DFT results

* TiSiC2 (P63mc): GGA-PBE (remark: doubtful) static dielectric constant 19.3
* pentlandite nonacobalt octasulfide, ε_biax = -1.5% in the (110) plane: r²SCAN density 5.803 g/cm³, mean distance to the nearest neighbour 2.110 Å, shortest distance from S to its first shell of neighbours 2.065 Å, longest distance from S to its first shell of neighbours 2.315 Å, strain normal to the (110) plane 1.217 %; vs experiment: unstrained Co9S8 (Fm-3m): density = 5.321 g/cm³ (pycnometry)
* Ga2AsBi (R3m): GGA-PBE density of states within about 0.2 eV of the Fermi level 0.108 states/eV per atom
* InGaAl2P4 (Cm), -4.5% biaxial strain in the (001) plane, other dimensions held: LDA calculated smallest direct gap 1.510 eV